compound, system, theory, remark, result
(101) surface of α-cristobalite SiO2 with 4.9 Q³ silanols per nm², "reaction O-AlBr2* + NH3 → O-AlBr(NH2)* + HBr (co-reactant's ligand exchange; following O-H* + AlBr3 → O-AlBr2* + HBr; the grafted Al is bonded to one O and one OH of the surface), A_cell = 1.63 nm²", RPBE//r2SCAN+rVV10, not checked against measurements, "reaction energy ΔE at the best site sampled, with reactants and products at infinite separation 0.62 eV"
CH3CH2I(ads) → CH3CHI(ads) + H(ads) on Rh(111) at a F precoverage of 9.9 nm⁻², slab cell with a surface area of 1.01 nm², r2SCAN+rVV10//rev-vdW-DF2, not checked against measurements; an adsorbed state may be short-lived; the slab's lower magnetic state isn't used, Δ_rE for separately adsorbed species 0.25 eV
the reaction AlH(CH3)2* → AlH(CH3)* + CH3* on Al-terminated RuAl(100) precovered with 1.9 dmbd per nm², "1.61 nm² cell, dmbd: 2,3-dimethylbutadiene", rev-vdW-DF2, this method puts whole depositions too far uphill; the program warned about an electronic state, Δ_rE for separately adsorbed species 0.02 eV
hydroxylated bixbyite In2O3(111) surface with a bridging OH density of 3.4 nm⁻², "reaction O-H* + O-In(acac)2* → (O)2In(acac)* + Hacac (later ligand exchange; following O-H* + In(acac)3 → O-In(acac)2* + Hacac; the grafted In is bonded to one O and one OH of the surface), in-plane supercell area 1.78 nm²", r2SCAN+rVV10, not checked against measurements; may be largely strain, "reaction energy with products at infinite separation 2.57 eV; reaction energy ΔE before by-product desorption, products adsorbed 1.49 eV; energy cost of desorbing the gaseous product from the surface 1.08 eV"
reaction Al(N(CH3)2)2(iPr-amd)* → Al(N(CH3)2)(iPr-amd)* + N(CH3)2* on Al-terminated Ni2Al3(10-11), "iPr-amd: N,N'-diisopropylacetamidinate", r2SCAN+rVV10//rev-vdW-DF2, this method puts whole depositions too far uphill, Δ_rE for separately adsorbed species -0.66 eV
β-Si3N4(0001) surface with 6.0 NH2 groups and 6.0 NH groups per nm², "etch step (*N)2SiF2 + HCl(g) + H2O(g) → (*N)SiClF2 + *NH + H2O(g) (HCl breaking the Si-N back bond, with H2O as the proton's relay; once the site has reacted with 1 HF; the site also has a dative bond to *NH2), A_cell = 1.50 nm²", HSE06-D3(BJ)//r2SCAN+rVV10, not checked against measurements, ΔE (separated reactants → separated products) 0.00 eV
reaction Al(acac)(CH3)* → Al(acac)* + CH3* on Al/Cu-terminated η2-CuAl(001) (axes b < c < a), acac: acetylacetonate, r2SCAN+rVV10//rev-vdW-DF2, this method puts whole depositions too far uphill, Δ_rE for separately adsorbed species 0.82 eV
reaction Al(N(CH3)2)* → Al* + N(CH3)2* on Al/Cu-terminated θ-CuAl2(101), -, RPBE//rev-vdW-DF2, this method puts whole depositions too far uphill, Δ_rE for separately adsorbed species 0.00 eV
a-Ta3N5, "reaction Ta-N + HCl → Ta-Cl + H-N of one molecule with one Ta-N bond, lowest located in a site search for this bond type", rev-vdW-DF2 on r2SCAN+rVV10 geometries, the same calculation in r2SCAN+rVV10 missed its lab check on reaction energies; a learned potential made the glass; the search is unsure in glasses with a metal; the attacked bond doesn't fully break, "reaction energy ΔE referenced to the isolated molecule and the bare glass, negative if favorable -1.08 eV"
bond scission in SiClI* yielding SiCl* + I* on Si-terminated HfSi(210) (axes chosen so that b < c < a), -, r2SCAN+rVV10//rev-vdW-DF2, not checked against measurements, Δ_rE for separately adsorbed species -0.15 eV
SiH2Cl2* → SiH2Cl* + Cl* on the Si-terminated CoSi2(111) surface with 3.6 CO/nm² preadsorbed, slab cell with a surface area of 1.12 nm², r2SCAN+rVV10//rev-vdW-DF2, not checked against measurements, Δ_rE for separately adsorbed species -0.42 eV
amorphous HfSiO4, "reaction Hf-O + HBr → Hf-Br + H-O of one molecule with one Hf-O bond, at one 2.11 Å bond picked as typical, with the attacked Hf bonded to 6 O, and the leaving O to 1 Si and 2 Hf at angles of 92° and 135° to the bond", rev-vdW-DF2 on r2SCAN+rVV10 geometries, the same calculation in r2SCAN+rVV10 missed its lab check on reaction energies; a learned potential made the glass; other bonds change too; the search is unsure in glasses with a metal; the attacked bond doesn't fully break, "reaction energy ΔE referenced to the isolated molecule and the bare glass, negative if favorable 1.23 eV"
amorphous GeSe, "reaction Ge-Ge + HCl → Ge-Cl + H-Ge of one molecule with one Ge-Ge bond, at one 2.52 Å bond picked as typical, with the attacked Ge bonded to 4 Ge, and the leaving Ge to 2 Se and 2 Ge at angles of 85°, 114° and 120° to the bond", rev-vdW-DF2 on r2SCAN+rVV10 geometries, the same calculation in r2SCAN+rVV10 missed its lab check on reaction energies; a learned potential made the glass; other bonds change too, "reaction energy ΔE referenced to the isolated molecule and the bare glass, negative if favorable 1.26 eV"
clean InAs(001)(2×4)-β2, "reaction Si2H6(g) → SiH3* + SiH3* (dissociative adsorption; SiH3 goes to the In atom and SiH3 to the As atom) at a threefold atom at the trench's edge and the dimer atom that it bears (bare In and bare As), in-plane supercell area 2.96 nm²", rev-vdW-DF2//r2SCAN+rVV10, not checked against measurements; the path's product lies well above the lowest, "energy of reaction, from isolated reactants to product 0.21 eV"
reaction Hf(N(CH3)2)2Cp(NH)* → Hf(N(CH3)2)Cp(NH)* + N(CH3)2* on Hf/N-terminated HfN(100), -, r2SCAN+rVV10//rev-vdW-DF2, this method puts whole depositions too far uphill, Δ_rE for separately adsorbed species -0.07 eV
TiF3(ads) → TiF2(ads) + F(ads) on Ti5Si3(0001) with mixed Si/Ti termination, -, rev-vdW-DF2, this method puts whole depositions too far uphill; the program warned about an electronic state, Δ_rE for separately adsorbed species -0.44 eV
"Si(100)-(2×1), with one F on each dimer atom", "etch step (*Si)SnF3 + F(g) → *Si• + SnF4(g) (F• breaking the last Sn-Si back bond, from the Sn side; once the site has reacted with 2 F2; Sn in place of the reacting Si atom), 1.18 nm² cell", HSE06-D3(BJ)//r2SCAN+rVV10, not checked against measurements, ΔE_rxn (separated reactants → separated products) -2.05 eV
amorphous SiOₓ with x = 1.5 (modelled as Si44O66), "reaction Si-Si + H2 → Si-H + H-Si of one molecule with one Si-Si bond, mean over 2 typical bonds", PBE0-D3(BJ) on r2SCAN+rVV10 geometries, the same calculation in r2SCAN+rVV10 missed its lab check on reaction energies; the glass is a bond-switching model, "reaction energy ΔE referenced to the isolated molecule and the bare glass, negative if favorable 0.49 eV"
the reaction cyclo[CCHCHCHCH]* → CHCHCHCHC* on Si-terminated hexagonal MoSi2(10-11), -, r2SCAN+rVV10//rev-vdW-DF2, not checked against measurements, Δ_rE for separately adsorbed species -0.27 eV
W(110) with 0.9 I per nm² on its terrace, "etch step *W + *I → WI(g) (the W is an adatom, and takes I from the terrace), 1.13 nm² cell", r2SCAN+rVV10, not checked against measurements; the open-shell product is less sure, ΔE_rxn (to separated products) 7.65 eV; desorption energy of the gaseous reaction product 7.11 eV
amorphous TiO2, "reaction Ti-O + CH3OH → Ti-OCH3 + H-O of one molecule with one Ti-O bond, mean over 3 typical bonds", PBE0-D3(BJ) on r2SCAN+rVV10 geometries, the same calculation in r2SCAN+rVV10 missed its lab check on reaction energies; a learned potential made the glass; the search is unsure in glasses with a metal; at some sites the attacked bond doesn't fully break, "reaction energy ΔE referenced to the isolated molecule and the bare glass, negative if favorable 2.62 eV"
the reaction CH4* → CH3* + H* on Al/Rh-terminated RhAl(110) precovered with 7.9 CH3 per nm², 1.01 nm² cell, rev-vdW-DF2, not checked against measurements, Δ_rE for separately adsorbed species 1.46 eV
Ir(cod)(Cp)* → Ir(cyclo-CCHCHCHCH)(cod)* + H* step on Ir(100), "cod: 1,5-cyclooctadiene", rev-vdW-DF2, "this method puts whole depositions too far uphill; an adsorbate's ring lies on the surface, and has nearly left its metal", Δ_rE for separately adsorbed species -3.67 eV
dissociation of SiH3Cl* into SiH2Cl* and H* on the Si-terminated (112) surface of tetragonal WSi2 precovered with 9.6 Si/nm², slab cell with a surface area of 1.24 nm², r2SCAN+rVV10//rev-vdW-DF2, not checked against measurements; the surface itself rearranges, Δ_rE for separately adsorbed species -1.09 eV